DFT results

Crystal; Space group; System; Functional; Remark; Result
Pd₈Fe₂Cr; #12; (0 0 1) surface, slab thickness = 11.6 Å; HISS; not the ground state; E_vac − E_F 4.49 eV
Ga₂Ag₃; #148; (0001) surface, slab thickness = 10.7 Å; MS-PBEl; doubtful: it includes the strain energy of another functional's geometry; E_surf 0.49 J/m^2